DFT results

| compound | space group | case | method | remark | result |
|---|---|---|---|---|---|
| CuBaPS$_4$ | I$\bar{4}$, No. 82 | point defect V$_{P}^{0}$, 28-atom cell | HISS | - | calculated max. energy gap near E$_F$ 2.399 eV; calculated HOMO-LUMO gap 0.677 eV; cell spin magnetic moment 1 Bohr magnetons; largest local magnetic moment (spin contribution) 0.381 Bohr magnetons |
| Ti3MoAl2 | P-3m1 | (10-10) surface, 3.9 Å film | HSE06 | - | density of states within about 0.2 eV of the Fermi energy 0.815 states/eV per atom |
| tantalum gallium boride Ta$_4$GaB | P4/mcc, No. 124 | - | PET-MAD-S 1.6 (machine-learned potential) | - | modulus of rigidity (Hill average) 91.04 GPa; Young's modulus (Voigt–Reuss–Hill average) 226.9 GPa; elastic constant C$_{11}$ 251.7 GPa; elastic constant C$_{12}$ 101.0 GPa; elastic constant C$_{13}$ 94.88 GPa; elastic constant C$_{33}$ 256.1 GPa |
| Fe2AgAl3 | P4/mmm | - | HSE06 | - | magnetization M 0.18 μB per atom |
| 1T-hafnium(IV) sulfide | P$\bar{3}$m1, No. 164 | point defect Cu$_{Hf}$, 1 in 9 | PBEsol+DMFT | - | highest long-lived on-site d-electron moment in the paramagnetic (PM) phase 0.027 Bohr magnetons; largest equal-time local magnetic moment of any d shell 0.318 Bohr magnetons |
| tin germanide SnGe$_{11}$ | Cm, No. 8 | - | r2SCAN | - | density of states within about 0.4 eV of the Fermi energy 0.032 states/eV per atom |
| francium sodium indium bromide Fr$_2$NaInBr$_6$ | Fm$\bar{3}$m, No. 225 | point defect In$_{i}^{0}$, 30-atom cell | r2SCAN | - | calculated max. energy gap near E$_F$ 1.008 eV; calculated HOMO-LUMO gap 0.000 eV |
| Sc$_8$Se$_6$Te$_3$S$_3$ | P2/m, No. 10 | - | MACE-MPA-0+D3(BJ) (machine-learned potential) | - | incompressibility 32 GPa |
| Ca-Mg-Ag compound Ca$_4$MgAg$_5$ | P4/mmm, No. 123 | point defect In$_{Mg}$, 1 in 4 | MACE-MPA-0 (machine-learned potential) | - | ΔE$_{sub}$ 0.13 eV |
| lithium zirconium manganese selenide LiZrMn$_2$Se$_6$ | P$\bar{3}$m1, No. 164 | point defect Se$_{Mn}^{0}$, 30-atom cell, from the pure elements | rVV10 | - | formation enthalpy 1.80 eV |
| Sn$_2$Ge$_2$STe$_3$ | Pm, No. 6 | - | r2SCAN | - | calculated max. energy gap near E$_F$ 0.608 eV; calculated HOMO-LUMO gap 0.608 eV |
| SnGe2As4 | P-42m | Ga substituting for Sn, 1 in 4 | HSE06 | - | calculated max. energy gap near E$_F$ 0.458 eV; calculated HOMO-LUMO gap 0.000 eV |
| NiAs-type palladium monotelluride (10$\bar{1}$0) surface | - | 7.2 Å film | r2SCAN | - | density of states within about 0.2 eV of the Fermi energy 0.498 states/eV per atom |
| Cd2HgSe3 | R3 | Zn substituting for Cd (site 2 of 2), 1 in 8 | HSE06 | - | ΔE$_{sub}$ -0.13 eV |
| zirconium titanium tin selenide Zr$_2$TiSn$_2$Se$_{10}$ | C2/m, No. 12 | 2D slab, 2 layers | HSE06+D3 | - | average nearest-neighbour interatomic distance 2.629 Å; geometric thickness (center to center of the outermost atoms) 9.790 Å; average interlayer spacing 6.362 Å |
| WRh3 | Pmmn | (001) surface, 14.2 Å film | vdW-DF-cx | doubtful: it includes the strain energy of another functional's geometry | surface energy 3.01 J m-2 |
| Sc-Pt-Ni compound Sc$_4$PtNi$_3$ | R$\bar{3}$m, No. 166 | - | PBEsol | - | formation energy per atom -0.69 eV/atom |
| Zn$_3$HgSe$_2$Te$_2$ | P3m1, No. 156 | - | r²SCAN+rVV10 | - | calculated HOMO-LUMO gap 0.102 eV |
| BaAg2Bi2 | P-1 | - | HISS | - | density of states within about 0.4 eV of the Fermi energy 0.244 states/eV per atom |
| CoPdZnO4 | Imma | Cd substituting for Zn, 1 in 4 | r2SCAN | - | density of states within about 0.4 eV of the Fermi energy 0.128 states/eV per atom; largest local magnetic moment (spin contribution) 0.536 Bohr magnetons |
| Hf2ZrNi3PdAs4 | Cm | - | HSE06 | - | ρ 8.734 g/cc; average nearest-neighbour interatomic distance 2.469 Å; lattice parameter along the a axis 8.225 Å; unit cell dimension b 8.271 Å; c-axis lattice parameter 7.009 Å; β angle of the conventional unit cell 124.8 deg |
| ordered La$_4$As$_{2.5}$P$_{0.5}$ | I$\bar{4}$, No. 82 | point defect K$_{La}$ (9-fold site), 1 in 16 | PBEsol | - | density of states within about 0.4 eV of the Fermi energy 0.769 states/eV per atom |
| Zr$_3$Hf$_4$C$_3$N$_4$ | Cm, No. 8 | - | PBEsol | - | density of states within about 0.4 eV of the Fermi energy 0.242 states/eV per atom |
| Sn$_4$Pb$_4$Se$_2$TeS$_5$ | Immm, No. 71 | - | r2SCAN | - | formation energy per atom -0.50 eV/atom |